formula; space group; system; method; remark; result
SiClOCH₃* → CH₃O* + SiCl* on Si-terminated NbSi₂(101̄2); -; -; rev-vdW-DF2; "this method missed its lab check; the barrier may be too low, as DFT didn't follow the whole path"; forward activation barrier from the adsorbed reactant 0.12 eV
isolated neutral Cl–Cs diatomic system; -; lowest electronic state found, relative to the separated-atom limit; scalar-relativistic Hartree-Fock; not checked against measurements; "interaction energy at a separation of 1.2 Å 90.10 eV; interaction energy at a separation of 1.3 Å 62.60 eV; interaction energy at a separation of 1.4 Å 43.49 eV; interaction energy at a separation of 1.5 Å 30.48 eV; interaction energy at a separation of 1.6 Å 21.50 eV; interaction energy at a separation of 1.8 Å 10.21 eV"
amorphous SiO₂ with 4.1 OH/nm²; -; "reaction O-[C4H12NSi]* + Hf(NEtMe)4 → O-Hf(NEtMe)3* + [C4H12NSi]NEtMe (Hf(NEtMe)4 = tetrakis(ethylmethylamido)hafnium) at a full inhibitor layer of bis(dimethylamino)dimethylsilane (bound by SiMe2(NMe2)2 + H* → SiC4H12N* + C2H7N; 2.1 per nm²), 1.45 nm² supercell"; r2SCAN+rVV10; "not checked against measurements; one patch of a glass that a learned potential made; the slab has a lower form"; reaction energy to the adsorbed products, relative to the separated reactants 0.20 eV
Zr2Ni2Sn; P4/mbm; r2SCAN structure; DFT (r2SCAN); -; "(ρ₀λ)_a, constant mean free path 36.1 ×10⁻¹⁶ Ω m²; resistivity–mean free path product for transport along c, constant-λ approximation 8.04 ×10⁻¹⁶ Ω m²; ρ×λ figure of merit (constant mean free path, from the isotropic average of the conductivity tensor) 16.7 ×10⁻¹⁶ Ω m²"
Ti at the Al(111)/Ti-terminated TiN(111) coincidence interface; -; 0.90 nm² of interface per solute atom, surface cell ratio 13:12, relative rotation 16.1°, residual TiN strain -1.7% / -1.7%; DFT (r2SCAN); "this method missed its lab check; an idealized interface, with no sites tried inside the TiN; may depend on the cell's size; the fracture surfaces are metastable; the conductor would break within itself first"; "Rice-Wang change in work of separation per solute atom, solute on the TiN fracture surface (negative if embrittling) 1.95 eV; solute effect on work of separation, ΔW_sep per unit area, solute on the TiN cleavage surface 0.35 J m-2"
amorphous InGaZnO4 (cooled at 3 K/ps); -; "O atom (bonded to 1 In, 1 Ga and 1 Zn; 3.99 Å from the defect) at an O vacancy holding one H (charge -1; as H on metal; the missing O was bonded to 2 In, 1 Ga and 1 Zn; nearest metals In at 1.3 Å, In at 2.1 Å, Ga at 2.3 Å, Zn at 2.7 Å and Ga at 3.4 Å)"; DFT (r2SCAN); "not checked against measurements; a learned potential made the glass; metals trap two of the electrons, and in HSE06 such forms are almost never as stable as charge +1; without the cell's charged background, about 0.2 eV higher per unit of positive charge; with the core hole its sign may differ"; "initial-state O 1s binding energy relative to the average for oxygen in the defect-free film 0.07 eV; defect-induced initial-state shift in the O 1s binding energy of the same atom 0.07 eV"
tetragonal (P42/nmc) Hf₀.₇₅Zr₀.₂₅O₂ with uncompensated O vacancies on 6.25% of the O sites; -; relaxed lattice parameters and positions (zero stress), one Hf₂₄Zr₈O₆₀ SQS, no configurational averaging; DFT-PBEsol; "not checked against measurements; the tetragonal cell is distorted, and is tetragonal only on average"; calculated E_g (counting any defect levels) 0.6 eV
isolated neutral O–Pt diatomic system; -; lowest electronic state found, relative to the separated-atom limit; scalar-relativistic CCSD(T); "not checked against measurements; lacks spin-orbit coupling, which matters here"; "interaction energy at a separation of 1.4 Å 0.298 eV; interaction energy at a separation of 1.5 Å -2.405 eV"
EtSH adsorbed on 4H-SiC(0001), with one H on each top Si atom; -; coverage 1.02 per nm², intact; ωB97M-V//r2SCAN+rVV10; not checked against measurements; adsorption energy E_ads (negative = exothermic) -0.31 eV
Si(100)-(2×1):H with one H bonded to each Si of every dimer; -; "band of the symmetric Si-O stretch of O bonded to C and Si (mixed with the Si-C stretch of CH2 bonded to C and Si; one mode per cell) at the reacting site after the step Si-H* + Si(nPr)(OMe)3 → Si-Si(nPr)(OMe)2* + MeOH, cell area 1.2 nm²"; DFT-PBEsol; "not checked against measurements; the product may have lower forms; rough, from few k-points"; per-cell infrared absorption intensity summed over x and y in the surface plane 82 km/mol
aqueous conversion of [WO2(HPO4)(OH)(H2O)2]⁻ (distorted octahedral, singlet, ligand bound by 1 phosphoryl O, protonated at phosphoryl O) to [WO2(HPO4)(OH)]⁻ (trigonal bipyramidal, singlet, ligand bound by 2 phosphoryl O, protonated at phosphoryl O); -; "balanced by liquid water; ligand, in any protonation state: phosphate"; r2SCAN-D4/SMD//B3LYP-D4 with no outer waters; not checked against measurements; standard free energy change ΔG° at 25 °C 0.2 kJ mol⁻¹
an adlayer of atomic C on Si-terminated tetragonal WSi2(112); -; 1.24 nm² cell; rev-vdW-DF2; "the surface itself rearranges; lies above a mixture of thinner and denser layers in rev-vdW-DF2"; "surface work function at 4.8 adsorbates/nm² 4.84 eV; layer-averaged Bader charge of the adsorbates at a surface density of 4.8 nm⁻² -2.12 e; surface work function at 7.2 adsorbates/nm² 5.12 eV; layer-averaged Bader charge of the adsorbates at a surface density of 7.2 nm⁻² -2.13 e"
Si_Hf in an amorphous-HfO₂ stack with Ti₃AlC(001) electrodes on both sides; -; 3.2 Å from the electrode's outer plane at interface 1, in the amorphous HfO2, at a site bonded to 1 Al + 5 O, 7.2×10¹³ per cm²; DFT (r2SCAN); one site in one model; "Bader electrons gained by the electrode from the defect -0.19; distance from the Si atom to its nearest bonded neighbour, O 1.61 Å; net Bader charge of the Si atom 3.31 e"
a-C:H with 36 at.% H (modeled as C₉₆H₅₄); -; one CO2 molecule, bottleneck of one supercell, 24-atom C ring, centered 2.03 Å from the nearest atom of the pristine host, shortest guest–host distance 1.91 Å for O···H; transition-state theory on r2SCAN+rVV10; "not checked against measurements; the glass is a bond-switching model; may hold only below about 10^4 Pa; for the intact gas, which may also react with the glass; uncertain by an order of magnitude or more; a real film may be far more permeable"; base-10 logarithm of the gas permeability of that cell in mol/(m·s·Pa) at 25 °C in the dilute limit -31.0
clean (110) surface of NiAl; -; "surface Al atom (bonded to 6 Ni and 4 Al, and to C of the adsorbate; level with the adsorbate-free surface's top heavy atom) beside reacted ZnMe2 (split into CH3Zn (on Al and Ni) and CH3 (on Al and Ni)), adsorption density 1.08 nm⁻²"; r2SCAN+rVV10; other products may be lower; "shortest Al–Ni bond length 2.45 Å; longest Al–Ni bond length 2.50 Å; minimum Al–Al bond length 2.86 Å; maximum bond distance r_max(Al–Al) 2.91 Å; distance from surface Al to the bonded C atom of the adsorbate 2.17 Å"
substrate-free HfO₂ film with a thickness of 12 cation layers, cut parallel to the (101) plane of the polar Pca21 crystal; -; c as the polar axis, unpassivated; r2SCAN+rVV10; "this method missed its lab check; it may have no barrier to the lower form; only metastable"; "expansion (+) or contraction (−) of the 7–8 cation layer spacing relative to bulk (numbering starts at the face the polarization points toward) 1.6 %; expansion (+) or contraction (−) of the 8–9 cation layer spacing relative to bulk (numbering starts at the face the polarization points toward) 0.8 %; expansion (+) or contraction (−) of the 9–10 cation layer spacing relative to bulk (numbering starts at the face the polarization points toward) 3.2 %; expansion (+) or contraction (−) of the 10–11 cation layer spacing relative to bulk (numbering starts at the face the polarization points toward) 7.2 %; expansion (+) or contraction (−) of the 11–12 cation layer spacing relative to bulk (numbering starts at the face the polarization points toward) -11.8 %"
La₂Si₂O₇ in the amorphous state; -; reaction La-O + H2O → La-OH + H-O of one molecule with one La-O bond, attack at La in 8-fold O coordination, breaking a typical 2.64 Å bond to O, which has 1 Si and 3 La nearest neighbors and bond angles of 94°, 98° and 113° with that bond; r2SCAN+rVV10; "barely checked against measurements; a learned potential made the glass; other bonds change too; probably about 0.2 eV too low, to judge by coupled cluster on molecules; the search is unsure in glasses with a metal; the attacked bond doesn't fully break; a higher saddle may lie on the way"; "energy of the transition state with respect to the separated reactants (free molecule and glass) 0.31 eV; activation energy relative to the molecule's lowest-energy state next to the bond 1.27 eV"
oxygen vacancy in a TiN(001)/m-HfO₂(010)/TiN(001) electrode stack; -; monoclinic HfO₂ region, 6.5 Å away from the last atomic plane of the electrode at interface 1, bonded to 3×Hf, 9.4×10¹³ cm⁻²; LAK; one site in one model; "stable charge state for E_F at the electrode Fermi level 0.00 e; Bader electrons gained by the electrode from the defect 0.00"
the gas-phase reaction Al(CH3CH(CH2)CH3)3 → AlH(CH3CH(CH2)CH3)2 + CH3C(CH2)CH3; -; -; r2SCAN+rVV10//PBE0-D3(BJ); "the same calculation in ωB97M-V missed its lab check on main-group barriers; the saddle lies below the separated products"; single-step activation enthalpy at 298 K 85.9 kJ mol⁻¹
H-covered AlN(0001)-2×2 with N adatoms; -; reaction H* + H* → H2(g) (recombinative desorption) at an adatom and the nearest rest atom (N-H and Al-H), 1.00 nm² supercell; rev-vdW-DF2//r2SCAN+rVV10; not checked against measurements; "reaction energy ΔE with the products at infinite separation 2.78 eV; reaction energy (to the adsorbed products, before desorption) 2.62 eV; E_des of the gas-phase product 0.16 eV"
non-crystalline In–Ga–Zn oxide with [In]:[Ga]:[Zn] = 1:3:6; -; "O vacancy holding one H (charge 0; as H on metal; the missing O was bonded to 1 Ga and 3 Zn; nearest metals Zn at 1.5 Å, Ga at 2.1 Å, Zn at 2.6 Å, Zn at 3.1 Å and Ga at 3.2 Å)"; LAK on r2SCAN geometries; "not checked against measurements; a learned potential made the glass; this form is never the stable one in HSE06"; "overall ESR hyperfine broadening from In, Ga and H nuclei (standard deviation σ) 65.0 mT; standard deviation of the full EPR spectrum due to In, Ga and H hyperfine splittings excluding the largest-contributing nucleus 41.6 mT; spin PR (fraction of the ~150-atom supercell) 0.053"
clean (110) facet of Mo; -; "reaction Mo(NMe2)4 → C8H23MoN4* + H* (by C-H scission; Mo(NMe2)4 = tetrakis(dimethylamido)molybdenum) at a full inhibitor layer of aniline (bound by aniline → C6H6N* + ½ H2; 2.6 per nm²), 1.54 nm² supercell"; rev-vdW-DF2//r2SCAN+rVV10; "not checked against measurements; an unconfirmed saddle; the inhibitors move aside, over an unknown barrier"; "transition-state energy referenced to the reactants at infinite separation 1.30 eV; surface reaction barrier starting from the adsorbed state 1.96 eV; change in transition-state energy on inhibition, inhibited minus uninhibited, most favourable site on each surface 4.84 eV"
the aqueous cleavage of the Si-Si bond of Si(SiH3)(CH3)(OH)-SiH3 (a cluster model of silicon with carbon) by HF; -; 3 further explicit waters, etchant at 1 mol/L, an alternative to the lowest path found, direct path with no adduct; DLPNO-CCSD(T)/CBS//B3LYP-D4 plus ωB97M-V/SMD solvation; this method missed its lab check; Gibbs free energy barrier at 25 °C (largest rise from the reactants or any preceding minimum) 103.2 kJ mol⁻¹
clean (0001) facet of Ru; -; "reaction [C4H9S]* + Ru(C6H6)(chd) → [C4H9S]Ru(C6H6)* + chd (Ru(C6H6)(chd) = (benzene)(1,3-cyclohexadiene)ruthenium) at a full inhibitor layer of butanethiol (bound by BuSH → C4H9S* + ½ H2; 5.7 per nm²), at a gas pressure of 10 Pa, in a 1.57 nm² simulation cell"; transition-state theory on optB88-vdW//r2SCAN+rVV10; "not checked against measurements; from a constrained structure, not a true saddle; with estimated vibrations"; "Arrhenius activation energy at 250 °C, relative to the adsorbed state 6.88 eV; lg(k/s⁻¹) for the reaction starting from the adsorbed state, 250 °C -53.4; log10 of the reaction probability per impingement at T = 250 °C -65.7"
H_i near the Al₂O₃/Al₀.₂₅Ga₀.₇₅N(0001) interface; -; 3.8 Å from interface 1 into the amorphous Al₂O₃ layer, Ga-polar Al₀.₂₅Ga₀.₇₅N(0001) in contact with a-Al₂O₃, +1 charge state bonded to 1 O, -1 charge state bonded to 2 Al; DFT (r2SCAN); "one site in one model; a metastable level in HSE06; the same calculation in HSE06 missed its lab check"; thermodynamic charge transition level ε(0/-1) referenced to the Al₀.₂₅Ga₀.₇₅N valence band maximum 0.93 eV
reaction Cu(hfac)(cod)* + O* → Cu(CF3C(O)CC(CF3)O)(cod)* + OH* on Cu(111); -; cod: 1,5-cyclooctadiene, hfac: hexafluoroacetylacetonate; rev-vdW-DF2; the barrier may be too low, as DFT didn't follow the whole path; "length of the breaking C-H bond in the transition state 1.39 Å; length of the forming H-O bond in the transition state 1.23 Å; magnitude of the TS imaginary frequency with the slab atoms held fixed 1128 cm^-1; net atomic Bader charges summed over the adsorbate in the transition state -1.08 e; ZPE difference between transition state and initial state -0.18 eV"
sinoite (Si₂ON₂); -; point defect Auᵢ; DFT (r2SCAN); -; "closest gold–nitrogen distance, charge state +2 2.28 Å; closest gold–oxygen distance, charge state 0 2.55 Å; closest gold–silicon distance, charge state -1 2.41 Å"
clean (1̄11)-oriented slab of monoclinic ZrO₂; -; reaction Zr* + SiBr4(g) → [1 Si in Zr's place]* + ZrBr4(g) at a top Zr atom (originally bonded to 6 O), 1.33 nm² surface cell; RPBE//r2SCAN+rVV10; not checked against measurements; conversion energy ΔE_conv 0.21 eV
(0001)-oriented α-Al₂O₃ with its surface hydroxylated to 15.3 bridging OH per nm²; -; "surface O atom (bonded to 2 Al, and to Al of the adsorbate; accepting an H bond from O; level with the adsorbate-free surface's top heavy atom; one of 2 alike) beside the adsorbed product of the step O-H* + O-AlMe2* → (O)2AlMe* + CH4 (earlier: AlMe3 monomer binds at O-H and loses Me as CH4), adsorption density 0.73 nm⁻²"; r2SCAN on r2SCAN+rVV10 geometries; the product may have lower forms; "ground-state q_Bader(O) -1.65 e; QTAIM charge of O in the presence of the core hole, including the hole's charge -0.93 e; range of initial-state O 1s core-level shifts among like atoms (max − min) 0.07 eV"
splitting of adsorbed CH₂CCH into adsorbed CHCCH and one hydrogen adatom on the silicon-terminated (101̄1) plane of hexagonal MoSi₂; -; -; rev-vdW-DF2; not checked against measurements; reaction energy with each species adsorbed separately -0.06 eV
tetragonal perovskite PbTiO₃; -; point defect Ta_{Ti}, atoms exchanged with reservoirs of the pure elements; r2SCAN with HSE06 band edges; not checked against measurements; "defect formation energy at mid-gap 0.07 eV; lowest-formation-energy charge state at midgap 1 e"
free-standing (211) slab of antipolar orthorhombic (Pbca) Hf₀.₅Zr₀.₅O₂ with 4 cation layers; -; clean slab, Hf and Zr on alternating planes, indexed to a 10.0 × 5.2 × 5.1 Å bulk cell; r2SCAN+rVV10; not checked against measurements; "average cation Bader charge in cation layer 1 (counted from the surface with the higher vacuum level) 2.64 e; average cation Bader charge in cation layer 2 (counted from the surface with the higher vacuum level) 2.67 e; average cation Bader charge in cation layer 3 (counted from the surface with the higher vacuum level) 2.67 e; average cation Bader charge in cation layer 4 (counted from the surface with the higher vacuum level) 2.64 e"